Calculated properties

interstitial N at the coincidence interface of C54 TiSi2(001) with bcc Ta(110) (most stable site, one solute atom per 1.18 nm², matched at 6:15 surface cells, rotated by 10.7°, Ta strained by 1.6% and 0.2%, with a the shortest axis and c the longest) was studied in DFT (r2SCAN) (remark: an idealized interface, with no sites tried inside the Ta), where its d_min(N-Ta) at the N solute equals 2.03 angstrom, its d_min(N-Ti) at the N solute equals 2.27 angstrom, its net Bader charge of the N solute equals -1.82 e and its Voronoi atomic volume of segregated N equals 10.0 Å³.
the cleavage of the Si–O bond by H2O2 (O–O bond retained) in water for the Si(OSiH3)F2-OSiH3 cluster model of SiO2 (3 additional explicit waters, etchant concentration 1 mol/L, associative mechanism, alternative to the lowest-energy path located) was studied in ωB97M-V/SMD//B3LYP-D4 (remark: this method missed its lab check), where its ΔG‡ at 25 °C (maximum rise in G from the reactants or any prior minimum) equals 77.5 kJ mol⁻¹.
Within HSE06 ΔSCF on r²SCAN+rVV10 geometries, an F atom (in F5Mo; bonded to Mo; one of 2 alike) of the adsorbed product of the step O-H* + MoF6 → O-MoF5* + HF on monoclinic HfO2(-111) hydroxylated to 2.3 bridged and 2.3 terminal OH groups/nm² (at a coverage of 0.76/nm²) (remark: its lab check passed, but had no case like this; the product may have lower forms) is found to have a F 1s binding energy (referenced to the vacuum level of the adsorbate-free surface, calibrated to one measured line) of 689.79 eV.
the protolytic elimination of HCl from GeCl4 + HCOOH to form GeCl3OCHO in the gas phase was studied in ωB97X-D3(BJ), where its r(Ge–Cl) of the reacting bond in the first reactant equals 2.11 angstrom, its BO_Mayer(Ge–Cl) of the reacting bond in reactant 1 equals 1.12, its q(Ge) (Hirshfeld, reactant 1) equals 0.42 e, its r(H-O) for the reacting bond of reactant 2 equals 0.97 angstrom and its Mayer's bond order for the reacting hydrogen-oxygen bond in the second-listed reactant equals 0.95.
Within scalar-relativistic MP2, a two-atom system of uncharged Li and V in free space (ΔE = E_pair − ΣE_atom, lowest electronic state identified) (remark: not checked against measurements; less sure, as one determinant describes the pair poorly) is found to have an interatomic potential at 1.6 Å of 1.867 eV, an interatomic potential at 1.8 Å of 0.614 eV, an interatomic potential at 2 Å of -0.070 eV and an interatomic potential at 2.2 Å of -0.445 eV.
Within r²SCAN ΔSCF on r²SCAN+rVV10 geometries, a surface O atom (bonded to Si, and to Sn of the adsorbate; level with the adsorbate-free surface's top heavy atom) beside reacted Sn(iPr)(NMe2)3 (turned into C9H27N3Sn (with H2 from the slab, on O)) on α-cristobalite SiO2(101) with 4.9 single silanols per nm² (coverage 0.61 per nm²) (remark: its lab check passed, but had no case like this; other products may be lower) is found to have an O 1s binding energy (referenced to the vacuum level of the adsorbate-free surface, calibrated to one measured line) of 536.30 eV, an O 1s binding energy shift relative to the substrate peak of -1.67 eV, an O 1s initial-state shift vs. the substrate line of -0.94 eV and a screening component of the substrate-referenced oxygen 1s binding-energy shift of -0.73 eV.
the tetragonal (P42/nmc) phase of HfO2 doped with Sm on 18.8% of cation sites, with 4.69% of the O sites vacant for charge compensation (fully relaxed, single Hf26Sm6O61 SQS) was studied in DFT (PBEsol) (remark: the same calculation in r2SCAN+rVV10 missed its lab check; the polar phase is strongly distorted; the tetragonal cell is distorted, and is tetragonal only on average; nearer to cubic than to tetragonal), where its E − E_Pca2_1 equals -63.8 meV per formula unit.
Within LAK on r²SCAN geometries, an O atom (bonded to 2 In, 1 Ga and 1 Zn; 2.94 Å from the defect) at an O vacancy holding one H (charge +1; as H on metal; the missing O was bonded to 1 In, 1 Ga and 1 Zn; nearest metals Zn at 1.9 Å, Ga at 2.0 Å, In at 2.2 Å, Ga at 2.6 Å and Ga at 2.9 Å) in non-crystalline InGaZnO4 (remark: such values missed their lab check; a learned potential made the glass; the sign means little, as η is near 1) is found to have a C_Q (e²qQ/h) of ¹⁷O of 1.25 MHz.
zinc-blende-type Al0.75Sc0.25N alloyed with La at a cation fraction of 4.17% (fully relaxed, single Al34Sc12La2N48 SQS) was studied in r²SCAN+rVV10, where its average effective coordination number of N equals 3.7 and its average first-shell bond length of N equals 1.944 angstrom.
Within DD-PBE0, O-site N in amorphous In-Zn mixed oxide ([In]:[Zn] = 5:1) (at an O site originally bonded to Zn at 2.04 Å, In at 2.27 Å, In at 2.32 Å, In at 2.43 Å, In at 2.53 Å) (remark: a learned potential made the glass; not checked against measurements, and a related check on crystals missed; a single hole may be bound too weakly; one site in one model) is found to have a donor ionization energy (1+/0) of 0.46 eV, an acceptor level (0/1-) below Ec of 0.71 eV, a donor level (1+/0) above Ev of 2.06 eV and an acceptor ionization energy (0/1-) of 1.81 eV.
Adsorbed atomic O on the (0001) surface of Ru (P63/mmc) (unreconstructed, with the A step (close-packed, with a square microfacet), on the vicinal (01-19) surface with terraces 10.5 Å wide on average, between A and B steps in turn, one O per 8.1 Å of step, with O at the step, in an fcc hollow, bonded to 2 Ru of the terrace and 1 Ru of the step's foot) was studied in DFT (PBEsol), where its Δz above the unrelaxed step-edge atoms equals -0.75 angstrom, its lateral position relative to the bulk-terminated step edge (lower-terrace side positive) equals 3.21 angstrom and its nearest O–Ru separation equals 2.01 angstrom.
An O atom (neighbours Ga at 1.81 Å (which has 4 O), Ga at 1.86 Å (3 O), Zn at 1.98 Å (5 O); 2.92 Å from the defect) at an O vacancy (charge +1; the missing O was bonded to 2 Ga and 2 Zn; nearest metals Ga at 1.8 Å, Zn at 2.1 Å, Ga at 2.4 Å, Zn at 2.5 Å and Ga at 3.4 Å) in amorphous Ga-Zn oxide (Ga:Zn = 2:1) was studied in HSE06 on r²SCAN geometries (remark: a learned potential made the glass; this form is never the stable one in HSE06), where its atomic s spin population ρs in the PAW sphere equals 0.006 electrons and its p spin population ρp inside the atom's PAW sphere equals 0.049 electrons.
TiCl4 on GaN(0001) with the top Ga atoms 75% NH2- and 25% NH3-covered (molecularly adsorbed at 0.95 per nm²) was studied in ωB97M-V//r²SCAN+rVV10 (remark: not checked against measurements; the slab has an unscreened polarization field), where its energy of adsorption, negative when adsorption is favorable equals -0.49 eV.
Within DFT-LDA, HfO2 + 6.25 at.% Al (cation basis), orthorhombic Pbca, antipolar, with 1.56% of O sites empty to balance the dopant charge (epitaxially strained to the (111) plane of the polar phase at -3% biaxial strain, in its own lowest-energy orientation, single Hf30Al2O63 SQS) (remark: not checked against measurements) is found to have a shortest axis of the pseudocubic unit cell of 4.879 angstrom, a middle pseudocubic lattice parameter of 4.930 angstrom and a longest cell edge in the pseudocubic setting of 5.093 angstrom.
Within B2GP-PLYP-D3(BJ)//ωB97X-D3(BJ), the gas-phase ion-pair formation e⁻ + AsH2Me → AsH2⁻ + CH3⁺ + e⁻ (remark: not checked against measurements) is found to have a thermochemical reaction threshold ΔE(0 K) of 11.23 eV.
Within DFT (r2SCAN), nitrogen at the coincidence-lattice interface of copper (111) with the titanium-terminated (111) face of TiN (one impurity atom per 0.66 nm², near-coincidence match of 4:3 surface cells, in-plane rotation 30°, misfit accommodated by straining TiN -2.4% and -2.4%) (remark: not checked against measurements; an idealized interface, with no sites tried inside the TiN; the conductor would break within itself first) is found to have a ΔEFS of an interstitial solute, bulk Cu site to Cu fracture surface (negative if bound) of -0.67 eV.
wurtzite-type ZnO with calcium substituted on 8.33% of the cation sites ((0001)-oriented film at -3% biaxial strain, single Zn44Ca4O48 special quasirandom structure) was studied in r²SCAN+rVV10, where its average effective coordination number of Zn equals 4.0, its average first-shell bond length of Zn equals 1.954 angstrom, its average effective coordination number of Ca equals 4.0, its average first-shell bond length of Ca equals 2.177 angstrom, its average effective coordination number of O equals 3.9 and its average first-shell bond length of O equals 1.962 angstrom.
A Cl atom (bonded to Zn of the surface) of reacted AlMe2Cl (split into C2H6Al (on O) and Cl (on Zn)) on hydroxyl-terminated wurtzite ZnO(0001) with bridging OH at a surface density of 5.6 nm⁻² (at a coverage of 0.92/nm²) was studied in r²SCAN on r²SCAN+rVV10 geometries (remark: the slab has an unscreened polarization field; other products may be lower), where its initial-state Bader charge of Cl (no core hole) equals -0.69 e, its q_Bader(Cl) with the core hole (hole charge included) equals 0.01 e and its gain in QTAIM electron population of the adsorbate due to the core hole (exaggerates the charge transfer) equals 0.26.
Within PBE0-D3(BJ)/SMD//B3LYP-D4, the wet-etch step in which HF in water breaks the Si-Sn bond of the SiGeSn cluster model SiH2(OH)-SnH3 (plus 3 explicit H2O, etchant conc. 1 M, proceeding associatively) (remark: this method missed its lab check; in ωB97M-V/SMD it lies below a neighboring minimum, so is no barrier from that side) is found to have a relative Gibbs free energy of TS1 (Si-F bond forming and 2 H transfers, 25 °C, separated reactants set to zero) of 53.0 kJ mol⁻¹ and a TS2 free energy vs. free reactants (2 H transfers, 25 °C) of 50.5 kJ mol⁻¹.
Within B2GP-PLYP-D3(BJ)//ωB97X-D3(BJ), the gas-phase dissociation PH2(OEt) → PH2 + OEt (remark: not checked against measurements; a structure keeps a stray imaginary mode) is found to have a bond dissociation energy D_0 of 3.34 eV.
Within DFT (r2SCAN), interstitial Mo in 4H-SiC (P63mc) (in its lowest form at each charge) (remark: not checked against measurements) is found to have a donor level (1+/0) above Ev of 1.46 eV, a dε(+1/0)/dP, referenced to the VBM of -3 meV/GPa and a shift per unit pressure of the (+1/0) trap depth measured from the conduction band edge, EC − ET of 5 meV/GPa.
Within HSE06 on r²SCAN geometries, an O atom (bonded to 3 Ga at 1.86 to 1.89 Å) (the highest in coupling of 3 such) in non-crystalline Ga2O3 (defect-free, melt-quenched sample 1) (remark: such values missed their lab check; a learned potential made the glass) is found to have a C_Q (e²qQ/h) of ¹⁷O of 6.98 MHz.
Within hybrid DFT (HSE06), P21/c HfO2 with 3.12% of the cations replaced by Cd, charge-balanced by O vacancies at 1.56% site concentration (fully relaxed, single Hf31CdO63 SQS) (remark: not checked against measurements) is found to have a shortest axis of the pseudocubic unit cell of 5.135 angstrom, a middle pseudocubic lattice parameter of 5.178 angstrom and a longest cell edge in the pseudocubic setting of 5.310 angstrom.
N at the fcc Cu Σ13 (431)[-111] symmetric tilt boundary (most stable site, solute coverage of 1 atom per 0.98 nm²) was studied in DFT (r2SCAN), where its d_min(N-Cu) at the N solute equals 1.96 angstrom, its net Bader charge of the N solute equals -1.22 e and its Voronoi atomic volume of segregated N equals 8.1 Å³.